Computed values

1T-chromium disulfide / r2SCAN+rVV10 / energy of formation: -0.76 eV per atom
Sc₃S₄ (I4/mmm) / r2SCAN+rVV10 / energy of formation: -2.20 eV per atom
BeAlH₅ (P2₁) / DFT-r2SCAN / energy of formation: -0.07 eV per atom
Cu₃₂F (P4̄3m), NM calculation / DFT-r2SCAN / energy of formation: 0.00 eV per atom